Computed values

Within DFT-PBEsol, the (0001) surface of hexagonal-diamond Ge in P63/mmc (6.6 Å film, hydrogen-capped) is found to have a surface energy relative to the bulk and H2 molecules of 0.296 J/m².